compound & space group & case & functional & remark & result \\
\hline
bare (110)-oriented tungsten surface & - & C atom (in C2H5N; bonded to 2 H and N, and to 2 W of the surface) of the adsorbed product of the step NMe2* → MeN=CH2* + H* (earlier: NMe2 is adsorbed alone), coverage 0.88 per nm² & r2SCAN on r2SCAN+rVV10 geometries & the product may have lower forms & ground-state QTAIM charge of C -0.19 e; final-state Bader charge of C, including the core-hole charge -0.91 e; screening electrons gained by the adsorbate with the core hole (Bader count, which overstates charge transfer) 0.68 \\
isolated slab of 5 cation layers cleaved from bulk Fm-3m fluorite CeO$_2$ parallel to (111) & - & with 3 HF taken up on each face per 51 Å² cell & r2SCAN+rVV10 & not checked against measurements; sensitive to the arrangement of H; the k-mesh can miss a band edge & two-surface average ionization energy (IE) 7.95 eV; depth of the conduction band minimum below the vacuum level, averaged over both faces 5.79 eV; calculated band gap (counting any surface states) 2.2 eV \\
aqueous conversion of [WOCl(OH)3(H2O)]⁻ (distorted octahedral, doublet) to [WOCl(OH)3]⁻ (trigonal bipyramidal, doublet) & - & balanced by liquid water & PBE0-D3(BJ)/SMD//B3LYP-D4 with no outer waters & not checked against measurements & Gibbs energy change under standard-state conditions at 25 °C -14.5 kJ mol⁻¹ \\
amorphous In-Ga-Zn oxide (In:Ga:Zn = 1:3:6) & - & Zn atom (neighbours O at 1.85, 1.90 and 1.94 Å; nearest metal Ga at 2.98 Å; 2.41 Å from the defect) at an O vacancy (charge +2; the missing O was bonded to 2 Ga and 1 Zn; nearest metals Ga at 1.6 Å, Ga at 2.0 Å, Zn at 2.4 Å, Ga at 3.3 Å and Zn at 3.3 Å) & LAK on r2SCAN geometries & such values missed their lab check; a learned potential made the glass; includes a lasting rearrangement of the glass & ⁶⁷Zn C_Q 57.9 MHz; quadrupole asymmetry parameter η 0.17 \\
reactant complex of the gas-phase ligand exchange TaH3Cp2 + AlH3 → TaH4Cp + AlH2Cp & - & singlet & PW6B95-D3(BJ)//ωB97X-D3(BJ) & not checked against measurements & H$_{rel}$ (298 K, separated reactants as zero) -98.9 kJ mol⁻¹ \\
Ru(0001)-(2×2) with 0.25 ML of O in hcp sites & - & surface Ru atom (bonded to 9 Ru, and to Cl and W of the adsorbate; 1.1 Å below the adsorbate-free surface's top heavy atom) beside reacted WCl6 (split into Cl4W (on O and Ru) and 2 × Cl (on Ru)), coverage 0.99 per nm² & r2SCAN ΔSCF on r2SCAN+rVV10 geometries & its lab check passed, but had no case like this; other products may be lower & Ru 3d5/2 binding energy (referenced to the Fermi level, calibrated to one measured line) 279.73 eV; Ru 3d5/2 core-level shift with respect to the substrate line -0.27 eV; Ru 3d5/2 BE shift from the substrate line (initial-state part only) -0.23 eV; Ru 3d5/2 final-state shift vs. the substrate line -0.04 eV \\
α-alumina & R-3c & aluminum-site lead (PbAl), charge 0, spin 1/2, about C3 symmetry, nucleus: Al with 6 O at 1.82 to 1.99 Å, 2.95 Å from the atom with the most spin, mean of 3 alike & r2SCAN on HSE06 geometries & - & ²⁷Al C$_Q$ -2.92 MHz; Voronoi spin population of the atom -0.002 electrons \\
β-Si$_3$N$_4$(0001) with 6.0 NH$_2$/nm² and 6.0 NH/nm² & - & band of the antisymmetric N-H stretch of weakly hydrogen-bonded NH2 bonded to Si (one mode per cell) at the reacting site before the step N-H* + SiCl4 → N-SiCl3* + HCl, 1.5 nm² cell & rev-vdW-DF2 & - & mean internuclear distance r of the bonds taking part in the stretch 1.021 Å \\
wurtzite ZnO & P63mc & Ga on Zn's site next to a vacancy of Zn, net spin 1 μB at charge 0 and 0 μB at charge -1 & DFT (r2SCAN) & from an extrapolated curve; such barriers missed their lab check, and real ones can be far lower & hole capture barrier E$_b$ (classical, CCD, initial charge state q = -1) 0.00 eV \\
alpha-quartz silica & - & silicon-site gallium next to a lithium interstitial (Ga$_{\mathrm{Si}}$–Li$_{\mathrm{i}}$), in its lowest form at each charge & hybrid DFT (HSE06) & the supercell may bias an open shell's anisotropy; not checked against measurements & lowest eigenvalue of the elastic dipole tensor in charge state +1, with the Fermi level at the VBM (positive for lattice expansion) -1.2 eV; P$_2$ (principal elastic dipole components ordered P$_1$ ≤ P$_2$ ≤ P$_3$, positive = expansive), q = +1, E$_F$ = E$_{VBM}$ 3.2 eV; largest elastic dipole eigenvalue at charge +1, Fermi energy at the valence-band maximum (positive if the lattice expands) 5.6 eV \\
decomposition of SiH$_2$I$_2$* into SiHI$_2$* and H* over Si/Ti-terminated TiSi$_2$(131) in the C54 phase (lattice constants ordered a < b < c) & - & - & rev-vdW-DF2 & not checked against measurements; an adsorbate has partly split & energy change of the surface reaction, each species adsorbed on its own -0.53 eV \\
zinc-blende GaAs & F-43m & Si on Ga's site next to a vacancy of As, charge +1, spin 1/2, about Cs symmetry, nucleus: Ga with 4 As at 2.44 to 2.49 Å, 4.04 Å from the atom with the most spin, mean of 2 alike & hybrid DFT (HSE06) & this charge is never the stable one; the isotropic part lacks core polarization & A$_{iso}$(⁶⁹Ga) 72.8 MHz; b(⁶⁹Ga) (axial hf term, A∥ = a + 2b) 8.37 MHz \\